Simulation summary

With r²SCAN+rVV10, we obtain for one HF molecule in amorphous-phase GeO<sub>2</sub> (at one cell's bottleneck, centred 3.02 Å from the nearest atom of the undisturbed glass, closest contact H to O 2.35 Å) (remark: not checked against measurements; a learned potential made the glass; a lower path may be missing) an E<sub>a</sub> for permeation (highest transition state on the easiest route through the glass vs. the free gas) of -0.29 eV, a diffusion activation energy E<sub>D</sub> (maximum along the most favourable pathway through the glass, measured from the most stable site) of 0.41 eV and a ZPE correction to the permeation barrier of 0.03 eV.

Calculations on one Kr atom in amorphous-phase MgAl<sub>2</sub>O<sub>4</sub> (at one cell's bottleneck, in a ring of 5 Al, 1 Mg and 6 O atoms, centred 1.3 Å from the nearest atom of the undisturbed glass, closest contact Kr to O 2.50 Å) with PBE0-D3(BJ) on r²SCAN+rVV10 geometries (remark: not checked against measurements; a learned potential made the glass; bonds of the glass change; a lower path may be missing) yield an E<sub>a</sub> for permeation (highest transition state on the easiest route through the glass vs. the free gas) of 5.51 eV and a diffusion activation energy E<sub>D</sub> (maximum along the most favourable pathway through the glass, measured from the most stable site) of 3.55 eV.

With r²SCAN on r²SCAN+rVV10 geometries, we obtain for one Ar atom in amorphous-phase Ga<sub>2</sub>O<sub>3</sub> (at one cell's bottleneck, in a ring of 5 Ga and 5 O atoms, centred 1.12 Å from the nearest atom of the undisturbed glass, closest contact Ar to O 2.57 Å) (remark: not checked against measurements; a learned potential made the glass; bonds of the glass change; a lower path may be missing) an E<sub>a</sub> for permeation (highest transition state on the easiest route through the glass vs. the free gas) of 4.39 eV and a diffusion activation energy E<sub>D</sub> (maximum along the most favourable pathway through the glass, measured from the most stable site) of 2.62 eV.

With r²SCAN+rVV10, we obtain for one H2 molecule in amorphous-phase Y<sub>2</sub>O<sub>3</sub> (at one cell's bottleneck, in a ring of 4 Y and 4 O atoms, centred 1.95 Å from the nearest atom of the undisturbed glass, closest contact H to O 1.77 Å) (remark: not checked against measurements; a learned potential made the glass; for the intact gas, which may also react with the glass) an E<sub>a</sub> for permeation (highest transition state on the easiest route through the glass vs. the free gas) of 0.67 eV, a diffusion activation energy E<sub>D</sub> (maximum along the most favourable pathway through the glass, measured from the most stable site) of 0.68 eV and a ZPE correction to the permeation barrier of 0.16 eV.

Calculations on one H2 molecule in amorphous-phase LaAlO<sub>3</sub> (at one cell's bottleneck, centred 1.73 Å from the nearest atom of the undisturbed glass, closest contact H to O 1.53 Å) with PBE0-D3(BJ) on r²SCAN+rVV10 geometries (remark: not checked against measurements; a learned potential made the glass; bonds of the glass change; for the intact gas, which may also react with the glass; the gas reacts beyond the saddle) yield an E<sub>a</sub> for permeation (highest transition state on the easiest route through the glass vs. the free gas) of 1.20 eV and a diffusion activation energy E<sub>D</sub> (maximum along the most favourable pathway through the glass, measured from the most stable site) of 1.15 eV.

Calculations on one Xe atom in amorphous-phase GeS<sub>2</sub> with rev-vdW-DF2 on r²SCAN+rVV10 geometries (remark: not checked against measurements; a learned potential made the glass; in some cells the barrier is only a lower bound for its path, or the top is approximate, as no saddle converged) yield a median of E<sub>TS</sub> − E<sub>gas</sub> for permeation over 5 cells (TS: highest point of the easiest path through the glass, gas: free-gas reference state) of 0.86 eV and an activation energy for diffusion, from the most stable site to the top of the easiest path through the glass (median of 5 cells) of 1.03 eV.

With PBE0-D3(BJ) on r²SCAN+rVV10 geometries, we obtain for one Ar atom in amorphous-phase Y<sub>2</sub>Si<sub>2</sub>O<sub>7</sub> (at one cell's bottleneck, in a ring of 3 Y, 2 Si and 5 O atoms, centred 1.37 Å from the nearest atom of the undisturbed glass, closest contact Ar to O 2.49 Å) (remark: not checked against measurements; a learned potential made the glass; bonds of the glass change) an E<sub>a</sub> for permeation (highest transition state on the easiest route through the glass vs. the free gas) of 3.86 eV and a diffusion activation energy E<sub>D</sub> (maximum along the most favourable pathway through the glass, measured from the most stable site) of 3.13 eV.

With rev-vdW-DF2 on r²SCAN+rVV10 geometries, we obtain for one HF molecule in amorphous-phase GeSe<sub>2</sub> (at one cell's bottleneck, centred 2.61 Å from the nearest atom of the undisturbed glass, closest contact H to Se 2.14 Å) (remark: not checked against measurements; a learned potential made the glass) an E<sub>a</sub> for permeation (highest transition state on the easiest route through the glass vs. the free gas) of 0.07 eV and a diffusion activation energy E<sub>D</sub> (maximum along the most favourable pathway through the glass, measured from the most stable site) of 0.41 eV.